{"formula": "zinc blende SiGe", "case": "+3.6% (111) biaxial strain, out-of-plane dimension fixed", "xc": "Tersoff (force field)", "energy relative to the unstrained cell [meV/atom]": 34.66, "mean in-plane stress, positive in tension [GPa]": 6.700}
{"formula": "GeC", "sg": "P6̄m2, #187", "case": "-3% (0001) biaxial strain, out-of-plane dimension fixed", "xc": "GFN1-xTB (tight binding)", "energy relative to the unstrained cell [meV/atom]": 30.26, "mean in-plane stress, positive in tension [GPa]": -13.71}
{"formula": "magnesium cadmium telluride (MgCd₃Te₄)", "sg": "P3m1, #156", "case": "[11̄00] axis strained by +2%, remaining dimensions unchanged", "xc": "MACE-MPA-0 (machine-learned potential)", "energy relative to the unstrained cell [meV/atom]": 2.252, "uniaxial stress, positive in tension [GPa]": 0.995}
{"formula": "Mg3HgS4", "sg": "Cmmm", "case": "+3.6% shear strain between [100] and [010]", "xc": "PBEsol", "energy relative to the unstrained cell [meV/atom]": 3.103, "shear stress [GPa]": 1.507}
{"formula": "lead oxide (Pb₃O₄)", "sg": "Pbam, #55", "case": "+3% uniaxial strain parallel to [010]", "xc": "LDA", "energy relative to the unstrained cell [meV/atom]": 4.269, "uniaxial stress, positive in tension [GPa]": 2.780}
{"formula": "scandium gold germanide (ScAuGe)", "sg": "F4̄3m, #216", "case": "-0.8% uniaxial strain parallel to [111]", "xc": "r2SCAN", "energy relative to the unstrained cell [meV/atom]": 0.673, "uniaxial stress, positive in tension [GPa]": -1.251}
{"formula": "BaHfP₂O₈", "sg": "P3̄m1, #164", "case": "+1.5% (0001) biaxial strain, out-of-plane dimension fixed", "xc": "r2SCAN", "energy relative to the unstrained cell [meV/atom]": 5.314, "mean in-plane stress, positive in tension [GPa]": 3.671}
{"formula": "hafnium sulfide (HfS₂)", "sg": "R3̄m, #166", "case": "[0001] axis strained by +1%, remaining dimensions unchanged", "xc": "rev-vdW-DF2", "energy relative to the unstrained cell [meV/atom]": 0.118, "uniaxial stress, positive in tension [GPa]": 0.320}